DFT results

compound	method	remark	result
trigonal La$_2$O$_3$(01-11)/hexagonal CaIn$_2$P$_2$(0001) interface, fit 2	r2SCAN+rVV10	-	W$_{sep}$ 1.33 J m-2; minimum interfacial distance 2.10 angstrom; interface dipole potential step ΔV -1.82 eV
Fm-3m TiC(100) on P-4m2 CdZnTe2(112) [zincblende (110)]	r2SCAN+rVV10	this method failed a lab check: work of separation	W$_{sep}$ 0.544 J m-2
rhombohedral NaHoS$_2$(0001) on trigonal SnSe$_2$(0001)	r2SCAN+rVV10 with HSE06 band edges	4f levels left out	valence-band offset (NaHoS$_2$ minus SnSe$_2$) 0.775 eV; conduction-band offset (NaHoS$_2$ minus SnSe$_2$) 2.62 eV
Fm-3m PbTe(100) on Cmce Ba5Sb4(001), fit 2	r2SCAN+rVV10 with HSE06 band edges	-	valence-band offset (PbTe minus Ba$_5$Sb$_4$) -0.435 eV; conduction-band offset (PbTe minus Ba$_5$Sb$_4$) -0.763 eV
rhombohedral CaGa$_2$As$_2$(11-20) covered by cubic Al(110)	r2SCAN+rVV10 with HSE06 band edges	this method failed a lab check: a barrier's change between two metals on one substrate	n-type Schottky barrier 0.759 eV; p-type Schottky barrier -0.356 eV
cubic LaCd(110)/cubic CdTe(110) interface	r2SCAN+rVV10	this method failed a lab check: work of separation	W$_{sep}$ 1.25 J m-2
hexagonal Mg(10-10)/4H SiC(10-10) interface, fit 3	r2SCAN+rVV10	-	minimum interfacial distance 2.26 angstrom; interface dipole potential step ΔV -0.920 eV
orthorhombic MgTi$_2$O$_5$(001) on orthorhombic BiNbO$_4$(010)	r2SCAN+rVV10 with HSE06 band edges	-	valence-band offset (MgTi$_2$O$_5$ minus BiNbO$_4$) -0.282 eV; conduction-band offset (MgTi$_2$O$_5$ minus BiNbO$_4$) 0.0276 eV